Calculated properties

| crystal | system | method | remark | energy relative to AbC AbbA stacking [meV per unit cell] | vertical separation between the closest atomic planes of neighboring layers [Å] | electrostatic potential jump from the vacuum below to the vacuum above [mV] |
|---|---|---|---|---|---|---|
| a bilayer of GaSe-type GaInS2 (S-In-Ga-S from the bottom) on PtSe2 with its upper layer shifted 5/6 of the cell's long diagonal from AbC CaaC stacking | sites lettered from the bottom, anions in capitals, strained to a common lattice, AbC AbbA is at 1/3 | r2SCAN+rVV10 | not checked against measurements | 43.69 | 3.491 | 428.0 |